First-principles data

When S2 Se4 Ti2 V1 (space group P3m1, No. 156) is calculated with rev-vdW-DF2, the near-Fermi-level density of states (DOS, window half-width ≈ 0.2 eV) is 0.409 states/eV per atom, the DOS spin polarization near EF is -38.60 % and the largest single-site spin moment (m_max) is 0.654 μ_B.
We ran r2SCAN on Co2 Ni3 Pt5 (space group C2/m, No. 12) (+1.6% equibiaxial strain in (001)) and found that its near-Fermi-level density of states (DOS, window half-width ≈ 0.2 eV) is 0.868 states/eV per atom, its DOS spin polarization near EF is -61.89 % and its largest single-site spin moment (m_max) is 2.178 μ_B.
When Au2 Mn1 (space group I4/mmm, No. 139) is calculated with MS-B86bl, the near-Fermi-level density of states (DOS, window half-width ≈ 0.2 eV) is 0.330 states/eV per atom, the average Fermi velocity is 8.275 10⁵ m/s, the DOS spin polarization near EF is -9.39 % and the largest single-site spin moment (m_max) is 4.039 μ_B. Measurements on it find an ordered moment of 3 μB (CaC2 type, for Mn).
We ran PBEsol on Nb2RuCo3 (space group R-3m) (+3% biaxial strain in the (0001) plane) and found that its near-Fermi-level density of states (DOS, window half-width ≈ 0.2 eV) is 1.620 states/eV per atom, its strain energy per atom is 30.77 meV/atom and its mean in-plane stress (negative in compression) is 12.22 GPa.
We ran r2SCAN on TaVW6 (space group Cmmm) (remark: doubtful) and found that its near-Fermi-level density of states (DOS, window half-width ≈ 0.2 eV) is 0.304 states/eV per atom.
We ran r2SCAN on Ge4 Ni1 Pd2 (space group R-3m, No. 166) and found that its near-Fermi-level density of states (DOS, window half-width ≈ 0.2 eV) is 0.374 states/eV per atom.
We ran HSE06 on Ag2 Pt6 Zn1 (space group Fmmm, No. 69) (+3.6% equibiaxial strain in (001)) and found that its near-Fermi-level density of states (DOS, window half-width ≈ 0.2 eV) is 0.594 states/eV per atom, its strain energy per atom is 26.47 meV/atom and its mean in-plane stress (negative in compression) is 6.453 GPa.
When C5 Mo1 Si4 (space group R3m, No. 160) ((0001) in-plane biaxial strain of +1%, no out-of-plane cell relaxation) is calculated with PBEsol, the near-Fermi-level density of states (DOS, window half-width ≈ 0.2 eV) is 0.134 states/eV per atom, the strain energy per atom is 3.754 meV/atom and the mean in-plane stress (negative in compression) is 5.571 GPa.
When Co3 Pd1 (space group P63/mmc, No. 194) (NSP calculation) is calculated with LDA, the near-Fermi-level density of states (DOS, window half-width ≈ 0.2 eV) is 3.115 states/eV per atom.
When Ru3PtAl4 (space group R-3m) is calculated with rev-vdW-DF2, the near-Fermi-level density of states (DOS, window half-width ≈ 0.2 eV) is 0.365 states/eV per atom.
We ran HSE06 on Al4 Mg1 Sr1 (space group P6/mmm, No. 191) (at the lattice parameters of SrMgGa4) and found that its near-Fermi-level density of states (DOS, window half-width ≈ 0.2 eV) is 0.311 states/eV per atom.
We ran LDA on Hf3 Si2 (space group P4/mbm, No. 127) and found that its near-Fermi-level density of states (DOS, window half-width ≈ 0.2 eV) is 0.693 states/eV per atom.
When hydrogen bromide (HBr) (space group Fm-3m, No. 225) is calculated with rev-vdW-DF2, the near-Fermi-level density of states (DOS, window half-width ≈ 0.2 eV) is 0.443 states/eV per atom, the average Fermi velocity is 3.766 10⁵ m/s and the relative energy E_rel (reference: Cmc21 structure) is 1017 meV/atom.
We ran WC on Al7 Ti3 (space group C2/m, No. 12) and found that its near-Fermi-level density of states (DOS, window half-width ≈ 0.2 eV) is 0.478 states/eV per atom.
When Al5 Sr2 Zn3 (space group P-4m2, No. 115) (+3% equibiaxial strain in (110)) is calculated with HSEsol, the near-Fermi-level density of states (DOS, window half-width ≈ 0.2 eV) is 0.319 states/eV per atom.
When S1 Zr2 (space group P63/mmc, No. 194) (pressurized to 10 GPa) is calculated with r2SCAN, the near-Fermi-level density of states (DOS, window half-width ≈ 0.2 eV) is 0.376 states/eV per atom.
We ran LDA on Fe2 Hf1 (space group Fd-3m, No. 227) (noncollinear tetrahedral spin configuration) and found that its near-Fermi-level density of states (DOS, window half-width ≈ 0.2 eV) is 1.254 states/eV per atom, its largest single-site spin moment (m_max) is 0.747 μ_B and its energy referenced to the calculation started from parallel spins is 44.64 meV per Fe atom.
We ran r2SCAN+rVV10 on TaNbNi3 (space group P4mm) and found that its near-Fermi-level density of states (DOS, window half-width ≈ 0.2 eV) is 0.511 states/eV per atom.
When Au3CuIn2 (space group P3m1) is calculated with HISS, the near-Fermi-level density of states (DOS, window half-width ≈ 0.2 eV) is 0.227 states/eV per atom.
When B2 tin telluride (pressurized to 4 GPa) is calculated with WC, the near-Fermi-level density of states (DOS, window half-width ≈ 0.2 eV) is 0.653 states/eV per atom and the average Fermi velocity is 9.186 10⁵ m/s.
When Ga1 Pd1 V1 (space group P63/mmc, No. 194) is calculated with LDA (remark: not the ground state; doubtful), the near-Fermi-level density of states (DOS, window half-width ≈ 0.2 eV) is 1.011 states/eV per atom.
When Al3 Ir2 Ru1 Sc3 (space group P-62m, No. 189) (-1.2% strain applied along the [0001] axis) is calculated with PBEsol (remark: doubtful), the near-Fermi-level density of states (DOS, window half-width ≈ 0.2 eV) is 0.778 states/eV per atom.
We ran LDA on La2PdSb2 (space group P63/mmc) (at 1.5 GPa) and found that its near-Fermi-level density of states (DOS, window half-width ≈ 0.2 eV) is 0.220 states/eV per atom.
When Cu3 Mn1 Ni2 Pd2 (space group P4mm, No. 99) is calculated with PBEsol+SOC, the near-Fermi-level density of states (DOS, window half-width ≈ 0.2 eV) is 0.886 states/eV per atom, the largest single-site spin moment (m_max) is 3.311 μ_B and the largest orbital moment magnitude on any atom is 0.015 μ_B.
We ran SCAN on Y6CoBiSb (space group P-6) (remark: doubtful: the average over energy may be far from the value at the Fermi level itself, and can even change the other way) and found that its near-Fermi-level density of states (DOS, window half-width ≈ 0.2 eV) is 1.228 states/eV per atom.
When TiRuNi3Si3 (space group Amm2) is calculated with OFR2, the near-Fermi-level density of states (DOS, window half-width ≈ 0.2 eV) is 0.517 states/eV per atom.
When Sn1 V2 (space group I4/mmm, No. 139) is calculated with BLYP, the near-Fermi-level density of states (DOS, window half-width ≈ 0.2 eV) is 0.696 states/eV per atom and the average Fermi velocity is 3.098 10⁵ m/s.
We ran SCAN on P1 Pt1 (space group R-3m, No. 166) (-4.5% equibiaxial strain in (0001)) and found that its near-Fermi-level density of states (DOS, window half-width ≈ 0.2 eV) is 0.437 states/eV per atom and its average Fermi velocity is 6.980 10⁵ m/s.
We ran vdW-DF2 on Zr6GeP2 (space group P-62m) and found that its near-Fermi-level density of states (DOS, window half-width ≈ 0.2 eV) is 0.317 states/eV per atom.
When Cu1 Ni1 Y1 (space group Pmma, No. 51) ((100) in-plane biaxial strain of +2%, no out-of-plane cell relaxation) is calculated with HSE06, the near-Fermi-level density of states (DOS, window half-width ≈ 0.2 eV) is 0.465 states/eV per atom, the strain energy per atom is 7.785 meV/atom and the mean in-plane stress (negative in compression) is 3.308 GPa.
We ran HSEsol on diniobium carbide (Nb2C) (space group P-3m1, No. 164) and found that its near-Fermi-level density of states (DOS, window half-width ≈ 0.2 eV) is 0.226 states/eV per atom and its average Fermi velocity is 3.875 10⁵ m/s.
When WTe2 (space group P63mc) (on the lattice of PtTe2) is calculated with LDA (remark: doubtful: the average over energy may be far from the value at the Fermi level itself, and can even change the other way), the near-Fermi-level density of states (DOS, window half-width ≈ 0.2 eV) is 0.800 states/eV per atom.